DFT results

Crystal & Space group & Functional & Result \\
\hline
Ti7TaC4 & R3m, rhombohedral & MACE-MPA-0 (machine-learned potential) & single-crystal elastic constant C44 51.52 GPa; Poisson's ratio (Voigt–Reuss–Hill average) 0.326; polycrystalline longitudinal elastic wave velocity vl 6.287 km s⁻¹; polycrystalline transverse sound velocity 3.193 km s⁻¹; Debye temperature from elastic wave velocities 449.1 K \\
Zr3Au6Fe2Co & C2/m, monoclinic & hybrid DFT (HSE06) & Debye temperature from elastic wave velocities 292.5 K \\